Computed values

Ta2AlC [P63/mmc], Mg diffusion by exchange with a vacancy, substitutional on the Al site, paired with V_Al | r²SCAN (remark: not checked against measurements) | solute-vacancy binding energy (positive if they attract) -0.07 eV
Ti3SiC2 (titanium silicon carbide) [P63/mmc], Bi diffusion by exchange with a vacancy, substitutional on the Si site, paired with V_Si | optB86b-vdW on r2SCAN geometries (remark: not checked against measurements) | solute-vacancy binding energy (positive if they attract) 0.13 eV
Nb4N3 [I4/mmm], Ir diffusion by exchange with a vacancy, substitutional on the Nb site, paired with V_Nb | PBEsol on r2SCAN geometries (remark: not checked against measurements; the host rearranges differently round the pair and the lone vacancy) | solute-vacancy binding energy (positive if they attract) 0.66 eV
TiSi2 [Cmcm], Ta migration by the vacancy mechanism, on Ti's site, paired with a vacancy of Ti, axes a < c < b | RPBE on r2SCAN geometries (remark: not checked against measurements) | solute-vacancy binding energy (positive if they attract) 0.16 eV
W2C (ditungsten carbide) [P-31m], Ca diffusion by exchange with a vacancy, substitutional on the W site, paired with V_W | RPBE on r2SCAN geometries (remark: not checked against measurements) | solute-vacancy binding energy (positive if they attract) 0.50 eV
NbSi2 (niobium disilicide) [P6222], Mn diffusion by exchange with a vacancy, substitutional on the Nb site, paired with V_Nb | RPBE on r2SCAN geometries (remark: not checked against measurements) | solute-vacancy binding energy (positive if they attract) 0.25 eV
TiAlN2 [I41/amd], Ir diffusion by exchange with a vacancy, alloy with ordered site occupancy, diffusing atom at a N lattice site, forming a pair with a missing N atom | r²SCAN (remark: not checked against measurements) | solute-vacancy binding energy (positive if they attract) 1.39 eV
OsAl [Pm-3m], Cd migration by the vacancy mechanism, on Al's site, paired with a vacancy of Al | RPBE on r2SCAN geometries (remark: not checked against measurements; in the lowest pair an atom of Os has filled the Al vacancy and left its own site empty) | solute-vacancy binding energy (positive if they attract) 0.74 eV
HfC (hafnium carbide) [Fm-3m], Ge diffusion by exchange with a vacancy, substitutional on the Hf site, paired with V_Hf | RPBE on r2SCAN geometries (remark: not checked against measurements) | solute-vacancy binding energy (positive if they attract) 2.20 eV
IrSi [Pnma], Ti migration by the vacancy mechanism, on Ir's site, paired with a vacancy of Ir, axes b < a < c | RPBE on r2SCAN geometries (remark: not checked against measurements) | solute-vacancy binding energy (positive if they attract) 0.21 eV
MoC (molybdenum monocarbide) [P-6m2], Fe diffusion by exchange with a vacancy, substitutional on the C site, paired with V_C | PBEsol on r2SCAN geometries (remark: not checked against measurements) | solute-vacancy binding energy (positive if they attract) 0.32 eV
HfB2 (hafnium diboride) [P6/mmm], Y diffusion by exchange with a vacancy, substitutional on the Hf site, paired with V_Hf | PBEsol on r2SCAN geometries (remark: not checked against measurements; may not be converged with the cell's size) | solute-vacancy binding energy (positive if they attract) -0.19 eV
TaN (tantalum nitride) [P-6m2], In diffusion by exchange with a vacancy, substitutional on the N site, paired with V_N | PBEsol on r2SCAN geometries (remark: not checked against measurements; may not be converged with the cell's size; a structure wasn't relaxed in its final electronic state) | solute-vacancy binding energy (positive if they attract) 0.90 eV